Simulation summary

compound, space group, method, result
BiEuRb, P4/nmm, r2SCAN+rVV10 shifted to the HSE06 gap, computed absorption edge offset above E_g 0.08 eV; direct-transition absorption onset at α = 10 × 10⁴ cm⁻¹ 1.56 eV; direct absorption coefficient at 589 nm 7.1 per μm; theoretical maximum power conversion efficiency of a 0.5 μm thick solar cell from direct absorption 30.6 %
C12H28Br12Cu6N4Pb, R-3, r2SCAN+rVV10, EFG V_zz (Pb) -5.63 ×10²¹ V/m²; EFG asymmetry parameter η at the Pb site 0.00; EFG V_zz (Cu) -1.01 ×10²¹ V/m²; EFG asymmetry parameter η at the Cu site 0.63; Cu NQCC (absolute value) 5.35 MHz; highest NQR transition frequency for Cu 2.84 MHz
V3Ba2O9, P21, r2SCAN+U, elastic tensor component C11 57.1 GPa; elastic tensor component C12 51.9 GPa; elastic tensor component C13 22.2 GPa; elastic tensor component C22 118 GPa; elastic tensor component C23 46.4 GPa; elastic tensor component C33 128 GPa
Pd13Fe, C2/m, DFT-r2SCAN, EFG V_zz (Fe) 2.26 ×10²¹ V/m²; EFG asymmetry parameter η at the Fe site 0.76